DFT results

crystal & symmetry & case & theory & remark & average phonon-defect scattering rate at 2 THz [ns⁻¹] & average phonon-defect scattering rate at 3 THz [ns⁻¹] & average phonon-defect scattering rate at 4 THz [ns⁻¹] & average phonon-defect scattering rate at 6 THz [ns⁻¹] & average phonon-defect scattering rate at 8 THz [ns⁻¹] & average phonon-defect scattering rate at 12 THz [ns⁻¹] \\
\hline
4H-silicon carbide & P6$_{3}$mc & Se$_{C}$, 4H structure, h site of the C sublattice, 1 × 10^20 charge-neutral defects per cm³ & r2SCAN + T-matrix and Boltzmann transport & this method missed its lab check & 0.64 & 4.7 & 32 & 300 & 120 & 120 \\